Sr-Au-In compound SrAuIn (Pnma), +1.5% biaxial strain in the (001) plane by r2SCAN → mean atomic volume 27 Å^3/atom